With r²SCAN+rVV10, we obtain for monoclinic CoI3 (C2/m) an a-axis length of 6.644 Å, a unit cell dimension b of 11.51 Å and a lattice parameter c of 6.788 Å.
Calculations on monoclinic Sc8Se6TeS5 (P2/m) with vdW-DF-cx (remark: doubtful: it includes the strain energy of another functional's geometry) yield a ΔH_mix relative to Sc4Se3Te3 (R-3m) and Sc4Se3S3 (R-3m) of 23.12 meV/atom.
Calculations on D019 Ti3Sn (P63/mmc) with r²SCAN+D3(BJ) yield a D(E) averaged from about 0.4 eV below to about 0.4 eV above EF of 1.079 states/eV per atom.
With r2SCAN, we obtain for orthorhombic Fe4La2AsPN2 (Amm2) an incompressibility of 111 GPa.
Calculations on a (100) slab of monoclinic CSi7 (C2/m) (7.5 Å film) with HSE06 (remark: doubtful: it includes the strain energy of another functional's geometry) yield a γ_surf of -0.2 J m⁻².
Calculations on the (100) surface of AgGaO2 (Pna21) (13.6 Å film) with optB86b-vdW yield an ionization potential of 5.7 eV.
With PBEsol, we obtain for a (100) slab of monoclinic Pd2Co5 (C2/m) (8.4 Å film) a D(E) averaged from about 0.2 eV below to about 0.2 eV above EF of 1.140 states/eV per atom, a near-EF spin polarization of -72.91 % and a highest spin moment of any atom of 1.942 μ_B.
Calculations on Zr2ZnC (Cmcm) with PET-OMAD-S (machine-learned potential) yield an enthalpy of formation of -0.7 eV/atom.
With HSE06, we obtain for a (11-20) slab of rhombohedral GaInP2 (R-3m) (9.9 Å film) a CBM depth below vacuum of 3.9 eV.
Calculations on a substitutional indium impurity at the silicon site in cubic triiron silicide (Fe3Si) (Fm-3m) (12.5% In) with r2SCAN yield a D(E) averaged from about 0.4 eV below to about 0.4 eV above EF of 0.762 states/eV per atom, a near-EF spin polarization of -46.38 %, a total spin moment per cell of 54.09 μ_B and a highest spin moment of any atom of 2.687 μ_B.
Calculations on trigonal Ag2SrBaP2 (P-3m1) with PBEsol+D3 yield a calculated E_LUMO − E_HOMO of 0.143 eV.
With PET-OMat-S (machine-learned potential), we obtain for a neutral Sc vacancy (next to 2 S and 2 Zn) in Sc4ZnS2 (Cmcm) (28-atom cell, from the pure elements) an energy of formation of 2.3 eV.